Simulation summary

With HSE06 on r2SCAN geometries, we obtain for an O atom (bonded to 2 In and 2 Zn; 3.86 Å from the defect) at an O vacancy holding one H (charge -1; as H on metal; the missing O was bonded to 4 In; nearest metals In at 1.7 Å, In at 1.8 Å, In at 2.2 Å, In at 2.4 Å and Zn at 3.2 Å) in a-InGaZnO (In:Ga:Zn = 5:1:3) (remark: such values missed their lab check; a learned potential made the glass; it may ionize in a larger cell; metals trap two of the electrons, and in HSE06 such forms are almost never as stable as charge +1) a ¹⁷O C_Q of 2.99 MHz.

Calculations on an adsorbed layer of 1,3-C6H8 on Rh(100) (1.82 nm² cell, chd: 1,3-cyclohexadiene) with RPBE//rev-vdW-DF2 (remark: not checked against measurements) yield a ΔE_ads per adsorbate (mean, 0.6 nm^-2, negative = exothermic) of -1.05 eV, a ΔE_ads per adsorbate (mean, 1.7 nm^-2, negative = exothermic) of -0.86 eV, a ΔE_ads per adsorbate (mean, 2.2 nm^-2, negative = exothermic) of -0.78 eV and a ΔE_ads per adsorbate (mean, 2.8 nm^-2, negative = exothermic) of -0.54 eV.